Calculated properties

Task: estimate the DFT-PBEsol result for LuNbS₄ (I4̄m2, No. 119) (pressurized to 3 GPa).
Answer: lattice parameter a 4.959 Å, unit-cell parameter c 10.46 Å, ρ 5.116 g/cm³, average nearest-neighbor distance 2.435 Å and average distance from the Lu site to its 6 nearest neighbors 2.534 Å

Q: What does DFT-PBE give for ordered Si₀.₅Ge₀.₅ (P3m1, No. 156) (pressurized to 4 GPa)?
A: The lattice parameter a is 3.899 Å, the unit-cell parameter c is 12.79 Å, the ρ is 3.974 g/cm³ and the average nearest-neighbor distance is 2.371 Å.

Task: estimate the DFT-PBEsol result for GaAlNAs (P3m1, No. 156) (-1.6% (0001) biaxial strain).
Answer: lattice parameter a 3.464 Å, unit-cell parameter c 6.041 Å, ρ 4.911 g/cm³, average nearest-neighbor distance 2.075 Å, minimum first-shell distance around Ga 1.971 Å and maximum distance from Ga to its first-shell neighbors 1.971 Å

Task: estimate the DFT-PBEsol result for RbRu₄O₈ (I4/m, No. 87) (+3.6% (001) biaxial strain).
Answer: lattice parameter a 10.22 Å, unit-cell parameter c 3.088 Å, ρ 6.357 g/cm³, average nearest-neighbor distance 2.059 Å, minimum first-shell distance around Ru 1.948 Å and maximum distance from Ru to its first-shell neighbors 2.040 Å